Computed values

compound & system & theory & remark & result \\
\hline
gaseous GeMe3(tBu) & name: (tert-butyl)trimethylgermane & binary-encounter-Bethe (BEB) theory on Hartree-Fock orbitals with an ωB97M-V threshold & not checked against measurements & σ$_{ion}$ (total, electron impact, 70 eV) 22.9 Å²; σ$_{ion}$ (total, electron impact, 100 eV) 22.1 Å²; σ$_{ion}$ (total, electron impact, 200 eV) 17.3 Å²; σ$_{ion}$ (total, electron impact, 500 eV) 9.99 Å²; σ$_{ion}$ (total, electron impact, 1000 eV) 6.02 Å² \\
extra Zn atom in OSG (SiCOH) with a CH3:Si ratio of 1:3 & defect charge +2, energetically preferred site of each cell, arithmetic mean over cells & r2SCAN meta-GGA & this method missed its lab check; the glass is a bond-switching model & shortest interatomic distance from Zn 2.04 Å \\
the reaction TiBr2* → TiBr* + Br* on N/Ti-terminated TiN(100) & - & rev-vdW-DF2 & - & titanium-bromine distance in the activated complex (bond being broken) 4.13 Å; ν$_{imag}$ of the transition state (magnitude, slab frozen) 23 cm⁻¹; q$_{Bader}$(ads) at the TS -0.34 e; E$_{ZPE}$(TS) − E$_{ZPE}$(IS) -0.02 eV \\
reaction TiCpCl3* → TiCl3* + (Cp)* on Al-terminated γ-TiAl(110) & - & RPBE//rev-vdW-DF2 & this method puts whole depositions too far uphill; may include the slab's own magnetism & reaction energy E$_{rxn}$, non-interacting separate adsorbates 0.08 eV \\
bare AlN (10-10) substrate & O atom (in C5H7O2; bonded to C, and to Al of the surface; O-C 1.37 Å, O-surface Al 1.75 Å) of reacted acetylacetone (enol) (split into C5H7O2 (on Al and N) and H (on N)), adsorbed at a surface density of 1.08 × 10¹⁴ per cm² & HSE06 ΔSCF on r2SCAN+rVV10 geometries & its lab check passed, but had no case like this; other products may be lower & O 1s BE (vs. E$_{vac}$ of the adsorbate-free surface, one-point calibration to experiment) 535.83 eV \\
silanol-terminated α-quartz SiO$_2$(0001) slab (geminal SiOH: 9.7 nm⁻²) & surface O atom (bonded to H and Si, and to Al of the adsorbate; donating an H bond to O; 0.1 Å above the adsorbate-free surface's top heavy atom) beside intact adsorbed AlEt3, adsorbed at a surface density of 0.70 × 10¹⁴ per cm² & r2SCAN+rVV10 & - & bonded O–H distance 0.99 Å; bonded O–Si distance 1.67 Å; O–Al bond length to the adsorbate 1.98 Å; hydrogen-bond distance from the donated H to the O acceptor 1.84 Å \\
fluorite-type PtSn$_2$ & crystal structure from r2SCAN & HSE06 + Boltzmann transport with a constant mean free path & the same calculation in r2SCAN missed its lab check; the mean Hall coefficient's sign depends on the scattering that is assumed & normal Hall coefficient at 295 K (low field, negative for n-type conduction) -1.03 ×10⁻¹⁰ m³/C \\
perovskite modification of SrHfO$_3$ & coherently strained (001) film, biaxial ε$_∥$ = -2%, P21/m symmetry & r2SCAN+rVV10 & not checked against measurements & fractional contribution of oxygen to the valence band edge 0.93; fractional contribution of hafnium to the valence band edge 0.06; CBM Hf fraction 0.81; CBM Sr fraction 0.12; CBM O fraction 0.07 \\